formula, system, method, remark, reverse barrier referenced to the products adsorbed separately [eV]
the reaction HCOOH* → HCO* + OH* on Mo(321) precovered with 9.0 CO per nm², 1.11 nm² cell, RPBE//rev-vdW-DF2, "the layer rearranges into a higher form than its reference, and a lower one may exist; the layer has a lower arrangement that the search missed; the barrier may be too high, as the path starts above the reactants' lowest state; the search may have missed a lower arrangement of the layer", 1.26
reaction H2* → 2 H* on Ru/Si-terminated CsCl-type RuSi(110) precovered with 14.4 Si per nm², 0.97 nm² cell, RPBE//rev-vdW-DF2, the surface itself rearranges, 1.42